HfF4 (-111) surface, ligand transfer F* + SiCl2(CH3)2 → Cl* + SiFCl(CH3)2, which hands Cl to a top Hf atom (originally bonded to 6 F), 1.78 nm² surface cell by ωB97M-V//r2SCAN+rVV10 (remark: not checked against measurements) -> ΔE of the deepest bound state found vs. the separated reactants -1.02 eV, ΔE_rxn from the most strongly bound state found to the separated products 0.76 eV
α-AlF3(01-12) at the pentacoordinated surface site, ligand transfer F* + Al(CH3)3 → CH3* + AlF(CH3)2, which hands CH3 to a top Al atom (originally bonded to 5 F), 1.92 nm² surface cell by HSE06-D3(BJ)//r2SCAN+rVV10 (remark: not checked against measurements) -> ΔE of the deepest bound state found vs. the separated reactants -2.26 eV, ΔE_rxn from the most strongly bound state found to the separated products 2.98 eV